Simulation summary

With r2SCAN+rVV10, we obtain for the 121Sb Mössbauer spectrum of Sr2GaSbP in P21/m an isomer shift at Sb nuclei (InSb standard) of 0.41 mm/s, a Sb Mössbauer quadrupole coupling constant e²qQ of 6.90 mm/s, a V$_{zz}$ at the Sb nucleus of -15.7 ×10²¹ V/m² and an EFG asymmetry parameter η at the Sb site of 0.88.